Calculated properties

| Compound | System | Method | Remark | Result |
|---|---|---|---|---|
| bare (0001) face of ruthenium | dicarbonyl(cyclopentadienyl)(ethyl)ruthenium adsorbed on a full inhibitor layer of acetylacetone (enol) (bound by Hacac → C5H7O2* + ½ H2; 2.5 per nm²), supercell area 1.57 nm², p_gas = 10 Pa | transition-state theory on optB88-vdW//r²SCAN+rVV10 | not checked against measurements; with estimated vibrations | log10(equilibrium coverage) of the molecularly adsorbed species at 250 °C, as a fraction of sites and with reactions neglected -5.8 |
| NH2/NH-terminated amorphous Si3N4 (4.3 NH2/nm², 4.3 NH/nm²) | MoCl5 adsorbed on a full inhibitor layer of benzenethiol (bound by PhSH + NH2* → C6H5S* + NH3; 3.4 per nm²), supercell area 1.16 nm², p_gas = 10 Pa | transition-state theory on HSE06-D3(BJ)//r²SCAN+rVV10 | not checked against measurements; one patch of a glass that a learned potential made; the slab has a lower form; with estimated vibrations | log10(equilibrium coverage) of the molecularly adsorbed species at 400 °C, as a fraction of sites and with reactions neglected -8.8 |
| amorphous SiO2 surface bearing 4.1 OH groups per nm² | bis(ethylcyclopentadienyl)ruthenium adsorbed on a full inhibitor layer of (dimethylamino)trimethylsilane (bound by SiMe3(NMe2) + H* → SiC3H9* + C2H7N; 2.8 per nm²), supercell area 1.45 nm², p_gas = 10 Pa | transition-state theory on rev-vdW-DF2//r²SCAN+rVV10 | not checked against measurements; one patch of a glass that a learned potential made; the slab has a lower form; with estimated vibrations | log10(equilibrium coverage) of the molecularly adsorbed species at 250 °C, as a fraction of sites and with reactions neglected -9.8 |
| bare (110) face of tungsten | HfCl4 adsorbed on a full inhibitor layer of (dimethylamino)trimethylsilane (bound by SiMe3(NMe2) → SiC5H14N* + ½ H2; 2.0 per nm²), supercell area 1.48 nm², p_gas = 10 Pa | transition-state theory on rev-vdW-DF2//r²SCAN+rVV10 | not checked against measurements; it binds more strongly between the inhibitors; with estimated vibrations | log10(equilibrium coverage) of the molecularly adsorbed species at 250 °C, as a fraction of sites and with reactions neglected -10.3 |
| amorphous Al2O3 surface bearing 7.2 OH groups per nm² | tetrakis(dimethylamido)hafnium adsorbed on a full inhibitor layer of ethanol (bound by EtOH + OH* → C2H5O* + H2O; 5.4 per nm²), supercell area 1.11 nm², p_gas = 10 Pa | transition-state theory on optB88-vdW//r²SCAN+rVV10 | not checked against measurements; one patch of a glass that a learned potential made; the slab has a lower form; with estimated vibrations | log10(equilibrium coverage) of the molecularly adsorbed species at 250 °C, as a fraction of sites and with reactions neglected -5.9 |